formula	symmetry	case	theory	remark	result
pseudolyonsite (V2Cu3O8)	-	phosphorus replacing oxygen (P_{O}) (site 2 of 4), 1 of 16 replaced	GGA-PBEsol	not the ground state	DOS within ~0.4 eV of EF 0.350 states/eV per atom; degree of spin polarisation around EF -24.88 %; net magnetic moment of the simulation cell (spin only) 1.025 μB; maximum local spin moment 0.344 μB
ZnMg3Ca2	R-3m	indium replacing zinc (InZn), 1 of 4 replaced	GGA-PBEsol	-	DOS within ~0.4 eV of EF 0.642 states/eV per atom
SnCu6O8	Fm-3m	-	PBEsol+D3(BJ)	-	DOS within ~0.4 eV of EF 0.439 states/eV per atom
TaRuSi	P21/m	-	HISS+SOC	-	DOS within ~0.4 eV of EF 0.418 states/eV per atom
Bi2Hf4SbP	P-3m1	zirconium replacing hafnium (ZrHf) (3-fold site), 25% Zr doping	mTASK	-	DOS within ~0.4 eV of EF 0.266 states/eV per atom
PdSe2	Pa-3	-	mBEEF	-	DOS within ~0.4 eV of EF 0.546 states/eV per atom
InCoF6	R-3	Pb substituting for In, 1 in 4	GGA-PBEsol	-	DOS within ~0.4 eV of EF 0.458 states/eV per atom; degree of spin polarisation around EF -98.26 %; net magnetic moment of the simulation cell (spin only) 15 μB; maximum local spin moment 3.051 μB
AuPtNb10	P-1	-	GGA-PBEsol	-	DOS within ~0.4 eV of EF 0.884 states/eV per atom; shear modulus (VRH average) 58.87 GPa; Young's modulus E in the Hill approximation 160.7 GPa; maximum zone-centre phonon frequency ω_max of the modelled cell 239.5 cm^-1; ΔE_mix vs. C2/m Nb5Pt and C2/m Nb5Au 2.816 meV per atom; νH 0.365
WAs2	C2/m	yttrium replacing tungsten (YW), 1 of 12 replaced	HSE06 hybrid DFT	-	DOS within ~0.4 eV of EF 0.268 states/eV per atom
Al3Sc9O2	P-3m1	tin replacing aluminum (SnAl) (site 1 of 2), 1 of 6 replaced	r2SCAN meta-GGA	-	DOS within ~0.4 eV of EF 0.861 states/eV per atom
Nb5Si3	P63/mcm	-	HSE06 hybrid DFT	doubtful: the average over energy may be far from the value at the Fermi level itself, and can even change the other way	DOS within ~0.4 eV of EF 0.509 states/eV per atom
Zr3CN2	P-6m2	molybdenum replacing zirconium (MoZr) (site 2 of 4), 16.7% Mo doping	DFT-LDA	-	DOS within ~0.4 eV of EF 0.358 states/eV per atom